Formula; Symmetry; Case; Method; Remark; Result
m-HfO₂; -; Lu_Hf-Zr_Hf pair, charge 0, spin 1/2, about C1 symmetry, nucleus: Lu with 7 O at 2.14 to 2.33 Å, part of the defect, 2.25 Å from the atom with the most spin; HSE; -; "Voronoi spin population of the atom -0.002 electrons; s-orbital spin population in the atom's PAW sphere -0.001 electrons; p-orbital spin population in the atom's PAW sphere -0.001 electrons; Nd↑ − Nd↓ in the atom's PAW sphere -0.006 electrons; f-projected spin magnetization within the atom's PAW sphere 0.004 electrons"
Si; -; Au_Si-Feᵢ pair, charge +1, spin 1, about Cs symmetry, nucleus: Si with 3 Si at 2.34 to 2.35 Å, 1 Au at 2.48 Å and 1 Fe at 2.85 Å, 2.85 Å from the atom with the most spin; PBEsol on HSE06 geometries; "another electronic state than HSE06's; may be spin-contaminated"; Voronoi spin population of the atom -0.089 electrons
4H-SiC; P63mc; C on Si's site next to F on C's site, 4H polytype, charge 0, spin 1/2, on the hexagonal site of Si and the quasi-cubic site of C, about Cs symmetry, nucleus: C with 1 C at 1.57 Å and 3 Si at 1.90 to 1.95 Å, 1.57 Å from the atom with the most spin, mean of 2 alike; r2SCAN on HSE06 geometries; -; Voronoi spin population of the atom 0.009 electrons
GaP; -; Cd_Ga-Hᵢ pair, charge -1, spin 1/2, about C3v symmetry, nucleus: P with 1 H at 1.51 Å, 3 Ga at 2.35 to 2.36 Å and 1 Cd at 2.68 Å, 1.51 Å from the atom with the most spin; r2SCAN on HSE06 geometries; this charge is never the stable one; Voronoi spin population of the atom 0.117 electrons
Ge; -; In_Ge-N_Ge pair, at the measured lattice, charge -1, spin 1/2, about C3v symmetry, nucleus: In with 1 N at 2.32 Å and 3 Ge at 2.60 Å, part of the defect, 3.46 Å from the atom with the most spin; HSE; "the cell is far too small for this state; sensitive to the k-mesh"; "Voronoi spin population of the atom 0.025 electrons; p-orbital spin population in the atom's PAW sphere 0.017 electrons"
wurtzite ZnO; P63mc; Pd on Zn's site, charge +1, spin 3/2, about C3v symmetry, nucleus: Pd with 4 O at 2.03 to 2.06 Å, part of the defect and with the most spin; DD-PBE0 on HSE06 geometries; -; Voronoi spin population of the atom 1.685 electrons
monoclinic ZrO₂; -; Hf_Zr-Ta_Zr pair, charge 0, spin 1/2, about C1 symmetry, nucleus: Hf with 7 O at 2.05 to 2.26 Å, part of the defect, 3.45 Å from the atom with the most spin; HSE; -; Voronoi spin population of the atom 0.000 electrons
zinc blende Si₀.₅Ge₀.₅; -; Cd_Si, an ordered alloy, charge -1, spin 1/2, about Cs symmetry, nucleus: Si with 4 Ge at 2.40 Å, 5.95 Å from the atom with the most spin, mean of 2 alike; PBEsol on HSE06 geometries; sensitive to the k-mesh; Voronoi spin population of the atom 0.015 electrons
alpha-quartz SiO2; P3221; Zr on Si's site next to interstitial Cu, charge 0, spin 1/2, about C1 symmetry, nucleus: Cu with 3 O at 2.13 to 2.44 Å and 1 Zr at 2.61 Å, part of the defect and with the most spin; r2SCAN on HSE06 geometries; this charge is never the stable one; Voronoi spin population of the atom 0.425 electrons
BN; F-43m; Be on B's site next to a vacancy of N, charge +1, spin 1/2, about C3v symmetry, nucleus: B with 4 N at 1.55 to 1.57 Å, 2.57 Å from the atom with the most spin, mean of 3 alike, the lower in isotropic coupling's size of 2 such; HSE; -; "Voronoi spin population of the atom 0.003 electrons; s-orbital spin population in the atom's PAW sphere 0.001 electrons; p-orbital spin population in the atom's PAW sphere 0.001 electrons"
cubic Y₂O₃; Ia3̄, No. 206; Hf_Y-N_O pair, charge -1, spin 1/2, on the Y site with 6 O at a mean 2.28 Å, about C1 symmetry, nucleus: Hf with 1 N at 2.03 Å and 5 O at 2.09 to 2.35 Å, part of the defect, 3.58 Å from the atom with the most spin; r2SCAN on HSE06 geometries; -; Voronoi spin population of the atom 0.005 electrons
ordered Hf₀.₅Zr₀.₅O₂; Pc, No. 7; Ta_Hf, polar orthorhombic phase, Hf and Zr in alternate (001) planes, charge -2, spin 1/2, about C1 symmetry, nucleus: Ta with 6 O at 2.06 to 2.36 Å, part of the defect and with the most spin; HSE; this charge is never the stable one; "Voronoi spin population of the atom 0.623 electrons; s-orbital spin population in the atom's PAW sphere 0.108 electrons; p-orbital spin population in the atom's PAW sphere 0.001 electrons; Nd↑ − Nd↓ in the atom's PAW sphere 0.569 electrons; f-projected spin magnetization within the atom's PAW sphere 0.001 electrons"